formula & system & theory & remark & reaction energy of the ligand's uptake [eV] \\
\hline
fluorinated monoclinic ZrO2(-111), with 18.0 F per nm² & reaction Zr(NH3)* + NH3(g) → Zr(NH3)2* at a top Zr atom (originally bonded to already come out onto the surface, 6.4 Å from its site, and has 6 F), in a rebuilt form of the surface, 1.33 nm² cell & RPBE//r2SCAN+rVV10 & not checked against measurements; includes a rearrangement of the surface; the surface has many rebuilt forms, and lower ones may exist; the surface is metastable, as it has a lower form & -1.51 \\